First-principles data

With PBEsol at r²SCAN's lattice, we obtain for a phosphorus-on-carbon substitution adjacent to a silicon vacancy in 4H-SiC (4H, q = -3, point group C3v) an average P–Si bond length over 3 bonds to the defect P of 2.223 Å.

With DFT-PBEsol, we obtain for the band of the skeletal bend at Co bonded to six C and three Ru (mixed with the skeletal bend at Ru bonded to C, O and 9 Ru; one mode per cell) at the reacting site after the step CoCp(CO)2 → Co(C5H5)(CO)* + CO* on bare Ru(0001) surface (cell covering 1.0 square nanometres) (remark: such values missed their lab check in r2SCAN+rVV10; the product may have lower forms) a harmonic normal-mode frequency of 461 cm-1.

Calculations on an O atom (bonded to 1 In and 3 Ga; 3.17 Å from the defect) at interstitial H (charge -1; as a hydroxyl; nearest metals Ga at 2.3 Å, Ga at 2.5 Å, Ga at 2.6 Å, Ga at 2.7 Å and Ga at 2.7 Å) in amorphous In-Ga mixed oxide with a molar In-to-Ga ratio of 1:5 with DFT-r2SCAN (remark: not checked against measurements; a learned potential made the glass; metals trap two of the electrons, and in HSE06 such forms are almost never as stable as charge +1; includes a lasting rearrangement of the glass; without the cell's charged background, about 0.2 eV higher per unit of positive charge; with the core hole its sign may differ) yield an initial-state chemical shift of the O 1s binding energy from its mean in the defect-free film of 0.51 eV and an initial-state O 1s core-level binding energy shift relative to the same atom in the defect-free structure of 0.10 eV.

With PBEsol + Landauer transport, we obtain for silicon at a Σ3 (110) twist grain boundary in body-centered cubic tungsten (occupying W lattice sites, 4.69 solutes per nm²) (remark: the same calculation in r2SCAN missed its lab check on pure metals' clean boundaries; the functionals differ widely on the added resistance; may not be converged) a ΔRA relative to the clean boundary of 0.16 fΩ m², a specific resistance of 1.51 fΩ m², a mean electron reflection probability of 57.2 % and a conductance per area from the Landauer formula of 0.3795 ×10¹⁵ S/m².

With r²SCAN on HSE06 geometries, we obtain for a lutetium-on-hafnium substitution adjacent to an yttrium-on-hafnium substitution in baddeleyite-type HfO2 (charge -1, spin 1/2, about C1 symmetry, nucleus: O with 3 Hf at 2.05 to 2.16 Å, 2.65 Å from the atom with the most spin) (remark: this charge is never the stable one) a ¹⁷O quadrupole coupling constant of -1.81 MHz and an atomic spin population (Voronoi partitioning) of 0.108 electrons.

With rev-vdW-DF2, we obtain for a bilayer of GaSe-type GaInS2 (S-In-Ga-S from the bottom) on GaSe-type GaInS2 (S-Ga-In-S from the bottom) in AbbA BaaB stacking (stacking listed bottom to top, anions in uppercase) (remark: not checked against measurements) a valence-band maximum (VBM) vs. vacuum above the slab of -6.095 eV and a conduction band edge E_c relative to the vacuum level on the upper side of -4.679 eV.

Calculations on SiH3SiHSiH3 on CO-precovered (9.6 nm⁻²) Si-terminated tetragonal WSi2(112) (1.24 nm² of surface per periodic cell) with rev-vdW-DF2 (remark: the surface itself rearranges; the layer rearranges into a lower form than its reference; the layer has a lower arrangement that the search missed; the search may have missed a lower arrangement of the layer; may include a further rebuilding of the surface; the layer is metastable) yield a total net Bader charge summed over the adsorbate atoms of 0.29 e, a ΔΦ (after minus before adsorption) of -0.08 eV and a top harmonic vibrational frequency of the adsorbed species of 2183 cm-1.

With DFT-r2SCAN, we obtain for an added chlorine atom in amorphous W2C (in one cell, at the most stable site, with nearby atoms W 2.36, W 2.36, W 2.44, W 2.50, C 2.63, W 2.88 Å away) (remark: a most stable site has a host atom moved to another place, and a lower one may have been missed; a learned potential made the glass) a partial charge on chlorine from Bader analysis of -0.74 e, a Cl partial volume (approx.) of 15.1 Å^3 and a maximum host-atom displacement (C atom) of 2.50 Å.